HSE06 hybrid DFT run on Rb9In4As7 (P-1) finished: computed band gap = 1.07 eV
DD-r2SCANH with spin-orbit coupling run on orthorhombic KB3Se5 (P21212, no. 18) finished: computed band gap = 3.76 eV